Computed values

When Si: silicon with 1 P added and 3 Si removed, in charge state −1, structure f789f9 is calculated with r²SCAN, the energy from the start is -0.85 eV.